AlPdSr₂ [R3m]
functional: r2SCAN meta-GGA
lattice parameter along the a axis: 4.385 Å
cell parameter along the c axis: 24.91 Å